DFT results

With r²SCAN+U, we obtain for Cr$_3$FeO$_6$ [R$\bar{3}$, No. 148] an atomic volume of 10 Å³ per atom.
With r2SCAN, we obtain for AsCoPd [P$\bar{6}$2m, No. 189] a calculated band-gap energy of 0.0 eV.
Calculations on Ca$_2$O$_4$V [Cmce, No. 64] (j: 0.32, double counting: following, kelvin: 600) with PBEsol+DMFT at 600 K with J = 0.32 eV, paramagnetic yield a DMFT spectral gap in the paramagnetic state of 0.0 eV, a mass enhancement m*/m from DFT+DMFT of 2.2, an electronic specific heat coefficient γ per formula unit from dynamical mean-field theory of 30.8 mJ/(mol K²), a maximum persistent local moment μ$_{loc}$ (one Cartesian component, paramagnetic DMFT) of 0.6 μB and a maximum instantaneous local moment along a single axis (DMFT) of 1.50 μB.
With HSE06, we obtain for Cu$_2$La$_4$O$_4$S$_3$ [I4/mmm, No. 139] a calculated band-gap energy of 3.1 eV.
Calculations on AuBi$_2$Li$_5$ [I$\bar{4}$2d, No. 122] with r²SCAN+rVV10 yield a ρ$_{calc}$ of 7.25 g/cm3, a decomposition energy (negative if stable) of 27 meV atom⁻¹, an E$_{coh}$ per atom of 2.64 eV/atom and a density of states at the Fermi level of 0.00 per eV per atom.
With r²SCAN+rVV10, we obtain for CoCs$_2$O$_3$ [C2/m, No. 12] a heat of formation of -1.5 eV/atom.
Calculations on InPt$_2$Se$_3$ [R$\bar{3}$m, No. 166] with r2SCAN yield a ρ$_{calc}$ of 8.57 g/cm3, a decomposition energy (negative if stable) of 45 meV atom⁻¹ and an E$_{coh}$ per atom of 4.04 eV/atom.
With r²SCAN+rVV10, we obtain for vacancy-ordered double perovskite I$_6$K$_2$Sn [Fm$\bar{3}$m, No. 225] a ρ$_{calc}$ of 4.22 g/cm3, a decomposition energy (negative if stable) of 41 meV atom⁻¹ and an E$_{coh}$ per atom of 2.48 eV/atom.
With r2SCAN, we obtain for Ni2RhPtZn4 [I4/mmm] a total magnetic moment per atom of 0.0 μB per atom.
Calculations on AuIn$_3$Pt$_2$Sc$_3$ [P$\bar{6}$2m, No. 189] with r2SCAN yield a ρ$_{calc}$ of 10.04 g/cm3, a decomposition energy (negative if stable) of -2 meV atom⁻¹, an E$_{coh}$ per atom of 4.72 eV/atom and a density of states at the Fermi level of 0.39 per eV per atom.
With PBE, we obtain for Heusler Au$_2$InTm a modulus of elasticity in shear of 22.1 GPa and a modulus of elasticity in tension of 61 GPa.
Calculations on CrRh$_2$Sb [I4/mmm, No. 139] with PBE yield an atomic volume of 15 Å³ per atom.